Simulation summary

Q: What does HISS give for interstitial O near the a-ZrO2/a-SiO2 interface (z = 0.8 Å into a-ZrO2 (z = 0 at interface 1), nearest bonded atoms 2 O at q = +2 and 3 Zr at q = -2) (remark: one site in one model; a metastable level in HSE06; not converged with the cell's size; its depth differs with its charge; the same calculation in HSE06 missed its lab check)?
A: The Et − Ev (+2/+1), a-ZrO2 is 2.06 eV.

Q: What does HISS give for interstitial H near the a-ZrO2/a-Al2O3 interface (z = 4.2 Å into a-ZrO2 (z = 0 at interface 2), nearest bonded atoms 1 O at q = +1 and 2 Zr at q = -2) (remark: one site in one model; a metastable level in HSE06; the H stays a proton, with its electrons on the stack's own atoms; the same calculation in HSE06 missed its lab check)?
A: The Et − Ev (0/-1), a-ZrO2 is 3.01 eV.